Within ωB97M-V/C-PCM//B3LYP-D4, the aqueous oxidation of the Si-Si bond of SiF-Si at a corner of a ten-atom cage cut from silicon and capped with H, as on a (111) face (a cluster model of silicon) by H2O2 (with 3 extra water molecules treated explicitly, 1 mol L⁻¹ etchant, oxidation via a multistep mechanism) (remark: this method missed its lab check) is found to have a Gibbs energy barrier at 25 °C (largest rise from the reactants or any minimum reached first) of 96.6 kJ/mol and a log10 of the Eyring rate per bond in s⁻¹ (25 °C, 1 mol/L of etchant) of -4.1.
the Σ77 (645)[11-2] symmetric tilt grain boundary in fcc Cu was studied in DFT (r2SCAN) (remark: not checked against measurements), where its work of separation equals 2.65 J/m².
the gas-phase reaction SiBr2I2 → SiBr2I + I was studied in ωB97M(2)//PBE0-D3(BJ), where its reaction enthalpy at 298 K equals 285.4 kJ/mol.
The reaction W(CO)6 → W(CO)5* + CO at a full inhibitor layer of (dimethylamino)trimethylsilane (bound by SiMe3(NMe2) + H* → SiC3H9* + C2H7N; 2.8 per nm²) on amorphous SiO2 with 4.1 OH per nm² (1.45 nm² cell, gas at 10 Pa) was studied in transition-state theory on r²SCAN+rVV10 (remark: not checked against measurements; an unconfirmed saddle; one patch of a glass that a learned potential made; the slab has a lower form; with estimated vibrations), where its Arrhenius activation energy of the reaction from the adsorbed state (250 °C) equals 2.18 eV, its log10 of the prefactor of the reaction from the adsorbed state in s⁻¹ (250 °C) equals 12.1, its log10 of the rate constant of the reaction from the adsorbed state in s⁻¹ (250 °C) equals -8.9, its log10 of the reverse rate constant in s⁻¹ (250 °C) equals 7.4 and its log10 of the reaction probability per collision (250 °C) equals -21.2.
Within r²SCAN+rVV10, a freestanding HfO2 membrane with (100) faces and 8 cation layers, derived from the tetragonal P42/nmc polymorph (indexing cell 3.6 Å × 3.6 Å × 5.2 Å, H2O uptake of 4 per 37 Å² per side) (remark: this method missed its lab check; it may have no barrier to the lower form; only metastable) is found to have a surface energy (mean of both faces, relative to the crystal and free H2O at 0 K) of -0.52 J/m2.
Within ωB97X-D3(BJ), gaseous SiMe2(OtBu)⁻ (singlet, anion of: (tert-butoxo)dimethylsilicon) is found to have a Hirshfeld charge on the Si atom of -0.07 e, a least positive Hirshfeld charge on one methyl ligand of -0.27 e, a most positive Hirshfeld charge on one methyl ligand of -0.26 e and a Hirshfeld charge on the tert-butoxo ligand of -0.40 e.
An O atom (bonded to 2 Ga and 1 Zn; 3.38 Å from the defect) at an O vacancy (charge 0; the missing O was bonded to 3 Ga; nearest metals Ga at 1.6 Å, Ga at 1.7 Å, Ga at 2.4 Å, Ga at 2.8 Å and Zn at 3.1 Å) in amorphous gallium-zinc oxide (2:1 Ga:Zn) was studied in LAK on r²SCAN geometries (remark: such values missed their lab check; a learned potential made the glass; includes a lasting rearrangement of the glass), where its quadrupole coupling C_Q of ¹⁷O equals 4.67 MHz.
the aqueous cleavage of the Hf-N bond of Hf(NH2)3-NHHf(NH2)3 (a cluster model of a nitrogen-rich nitride of Hf) by HCl (extra explicit H2O: 3, etchant: 1 mol/L, preassociated, pathway: metal binds incoming ligand first) was studied in LC-ωPBE-D3(BJ)/SMD//B3LYP-D4 (remark: this method missed its lab check; rough, as its top isn't a saddle; the metal has fewer neighbors than in many solids, so may react far more easily than its film; the metal may hold too few waters; ωB97M-V's barriers on metals are below measured ones; forms with a further bridge, which can be much lower, were left out), where its Gibbs energy barrier at 25 °C (largest rise from the reactants or any minimum reached first) equals 61.6 kJ/mol and its log10 of the Eyring rate per bond in s⁻¹ (25 °C, 1 mol/L of preassociated etchant) equals 2.0.
A Zn atom (bonded to 4 O; 3.01 Å from the defect) at interstitial H (charge -1; as H on metal; nearest metals In at 1.8 Å, In at 2.0 Å, Zn at 3.0 Å, Zn at 3.0 Å and Zn at 3.2 Å) in amorphous oxide with a metal composition of In:Ga:Zn = 1:1:4 was studied in HSE06 on r²SCAN geometries (remark: such values missed their lab check; a learned potential made the glass; usually not the lowest form at this charge; includes a lasting rearrangement of the glass), where its quadrupole coupling C_Q of ⁶⁷Zn equals 21.6 MHz.
Within binary-encounter-Bethe (BEB) theory on Hartree-Fock orbitals with an ωB97M-V threshold, gaseous SiH2ClI (name: chloroiodosilane) (remark: not checked against measurements) is found to have an electron-impact ionization rate coefficient (Maxwellian electrons, kT = 2 eV) of 4.5e-16 m³/s, an electron-impact ionization rate coefficient (Maxwellian electrons, kT = 3 eV) of 3.5e-15 m³/s, an electron-impact ionization rate coefficient (Maxwellian electrons, kT = 5 eV) of 2.1e-14 m³/s and an electron-impact ionization rate coefficient (Maxwellian electrons, kT = 10 eV) of 9.8e-14 m³/s.
Within r²SCAN with spin–orbit coupling, Pt3Ta in Pmmn, orthorhombic (r2SCAN-relaxed structure, a < c < b) is found to have a product ρλ of resistivity and mean free path (constant mean free path, along a) of 15.4 ×10⁻¹⁶ Ω m², a product ρλ of resistivity and mean free path (constant mean free path, along b) of 14.6 ×10⁻¹⁶ Ω m², a product ρλ of resistivity and mean free path (constant mean free path, along c) of 34.4 ×10⁻¹⁶ Ω m² and a product ρλ of resistivity and mean free path (constant mean free path, from the conductivity's mean over directions) of 18.4 ×10⁻¹⁶ Ω m².
the gas-phase ion-pair formation e⁻ + BMe2 → BMe⁺ + CH3⁻ + e⁻ was studied in CCSD(T)//ωB97X-D3(BJ) (remark: not checked against measurements), where its thermochemical threshold energy at 0 K equals 11.86 eV.
A Zn atom (bonded to 4 O at 1.91 to 2.13 Å) in amorphous oxide with a metal composition of In:Ga:Zn = 10:1:1 (no defects, quench #1) was studied in DFT (r2SCAN) (remark: such values missed their lab check; a learned potential made the glass), where its quadrupole coupling C_Q of ⁶⁷Zn equals 28.6 MHz and its field-gradient asymmetry η equals 0.25.
Within rev-vdW-DF2, the elementary step CH3C(O)CHC(CH2)O* + O* → CH2C(O)CHC(CH2)O* + OH* on Ru(10-11) is found to have a C-H distance in the transition state (breaking bond) of 1.50 Å, a H-O distance in the transition state (forming bond) of 1.33 Å, a magnitude of the transition state's imaginary frequency (rigid slab) of 1492 cm-1, a net Bader charge on the adsorbate in the transition state of -1.80 e and a zero-point correction to the forward barrier of -0.17 eV.
The reaction SiCl2(g) + Cl* → SiCl3* (insertion in a surface bond) at a surface Si atom on Cl-covered Si0.75Ge0.25(001)-2×1, strained to the lattice of Si (−1.0%) (2.36 nm² cell) was studied in r²SCAN+rVV10 (remark: not checked against measurements; one random arrangement of the alloy), where its adsorption energy before reaction (negative if bound) equals -0.27 eV and its reaction energy (from the separated reactants to the product) equals -1.71 eV.
Within r²SCAN+rVV10, a parallel bilayer of GaS on H-MoTe2 sliding from AbA BccB to AbA CaaC stacking (stacking order: bottom → top, anions: uppercase, in-plane lattices: strained to match) (remark: not checked against measurements) is found to have a lattice constant of 3.557 Å, a biaxial strain of the H-MoTe2 layer of 0.59 %, a biaxial strain of the GaS layer of -0.54 %, a change in the electrostatic potential step (vacuum above minus below) of 52.3 mV, a switchable 2D polarization (half the magnitude of the change in the vertical dipole per area) of 0.231 pC/m and an interlayer binding energy (in AbA BccB stacking) of 17.89 meV/Å².